First-principles data

PBE0@PBE predicts that antifluorite Cl6K2Pt(110) (thickness t = 13.7 Å) has a theoretical bandgap energy of 3.94 eV.
PBE0@PBE predicts that GeO4Si(100) in Pmn2_1 (thickness t = 5.6 Å) has a theoretical bandgap energy of 5.53 eV.
DFT-PBE predicts that O4TaTi(110) in I4_1md (thickness t = 9.5 Å) (remark: doubtful: the gap is so narrow that the bands may be crossed or inverted) has a theoretical bandgap energy of 0.10 eV.
DFT (LDA) predicts that CdSb(010) in Pbca (thickness t = 8.3 Å) has a theoretical bandgap energy of 0.65 eV. Experimentally, bulk CdSb (Pbca) has a band gap of 0.46 eV (298 K).
HSE06@PBE gives Mg2Cd2HgTeSe4 in C2 a theoretical bandgap energy of 1.72 eV.
revPBE gives a sheet of SSeZr in P-3m1 (4 layers thick) (remark: doubtful: the gap is so narrow that the bands may be crossed or inverted) a theoretical bandgap energy of 0.13 eV. When SSeZr (P-3m1) is measured, the band gap is 1.46 eV (single crystal, n-type, approximate).
DFT (LDA) gives GeMg2N4Si in Pc a theoretical bandgap energy of 3.61 eV.
HSE06@PBE predicts that HfO4Zr in I4_1/a has a theoretical bandgap energy of 6.28 eV.